crystal, system, theory, remark, kB T² d ln k_des/dT for molecular desorption at 250 °C [eV], base-10 logarithm of the Arrhenius A factor for non-dissociative desorption in s⁻¹ at 250 °C, log10(k_des/s⁻¹) for molecular desorption at 150 °C, log10(k_des/s⁻¹) for molecular desorption at 250 °C, log10(k_des/s⁻¹) for molecular desorption at 350 °C
a-SiO2 with a Si-CH3 coverage of 4.1 nm⁻², "butanethiol adsorbed, cell footprint 1.45 nm²", transition-state theory on r2SCAN+rVV10, not checked against measurements; one patch of a glass that a learned potential made; the slab may have a lower form, 0.46, 16.8, 11.3, 12.3, 13.0